* arsenic vacancy near the Al2O3/In0.5Ga0.5As(110) interface, 0.6 Å into the In0.5Ga0.5As from interface 1, the upper (110) face of In0.5Ga0.5As against Al2O3, at a site bonded to 1 Al + 2 Ga + 1 In: HSE06 (remark: one site in one model; shallow levels aren't counted; includes a wider rearrangement of the stack) stable charge with the Fermi level at the VBM of In0.5Ga0.5As 1 e, stable charge with the Fermi level at the CBM of In0.5Ga0.5As -1 e